formula, case, theory, remark, site-to-site jump distance across the barrier [Å], maximum net displacement of a glass atom in the jump over the barrier [Å], "diffusion barrier of that individual hop from its less stable site, with coarser settings [eV]", "migration energy Em for that individual jump from its deeper side, computed with coarser settings [eV]"
carbon-doped oxide (SiCOH) with two CH3 for every three Si (amorphous Si₂₇C₁₈O₄₅H₅₄ model), "one NH3 molecule, bottleneck of one cell, d(center–nearest atom) = 1.82 Å in the unperturbed host, guest–host d_min = 2.22 Å for H···H", r²SCAN+rVV10, the glass is a bond-switching model, 4.2, 1.0, 0.14, 0.29
densified a-SiO₂, "one He atom, single-cell bottleneck in a ring containing 8 silicon and 8 oxygen atoms, center-to-nearest-atom distance 1.91 Å in the pristine glass, closest approach 2.16 Å between He and O", r²SCAN+rVV10, the glass is a bond-switching model, 4.6, 0.2, 0.34, 0.48
hydrogenated amorphous carbon (a-C:H) with 36% H (modelled as C96H54), "one NH3 molecule, at one cell's bottleneck, in a ring of 17 C atoms, centred 1.54 Å from the nearest atom of the undisturbed glass, closest contact H to H 1.67 Å", r²SCAN+rVV10, "the glass is a bond-switching model; for the intact gas, which may also react with the glass", 4.8, 0.9, 1.29, 1.60
Si₄O₅N₂ (amorphous), "one Kr atom, bottleneck of one cell, ring = 6 Si + 3 N + 3 O, d(bottleneck center–nearest atom) = 1.98 Å in the unperturbed host, guest–host d_min = 2.69 Å for Kr···O", r²SCAN+rVV10, a learned potential made the glass, 6.0, 0.6, 1.20, 1.99